DFT results

crystal & theory & result \\
\hline
reaction WF6(g) + SiH3N(CH3)2(g) → W(N(CH3)2)F5(g) + SiH3F(g) (ligand exchange) & ωB97X-D3(BJ) & length of the new tungsten–nitrogen bond in the first reaction product 1.91 Å; Mayer bond order (MBO) of the newly formed W–N bond in the first product 1.33; charge on W in the first product from Hirshfeld population analysis 0.89 e; Si-F bond length in the second product (bond formed by the reaction) 1.61 Å; MBO of the newly formed Si–F bond in product 2 1.06; Hirshfeld charge on Si in the second product 0.43 e \\
gas-phase protolysis WH2Cp2 + N2H4 → WH2(NH2NH)Cp + CpH & ωB97X-D3(BJ) & length of the new tungsten–nitrogen bond in the first reaction product 1.94 Å; Mayer bond order (MBO) of the newly formed W–N bond in the first product 1.45; charge on W in the first product from Hirshfeld population analysis 0.23 e; H-C bond length in the second product (bond formed by the reaction) 1.11 Å; MBO of the newly formed H–C bond in product 2 0.92 \\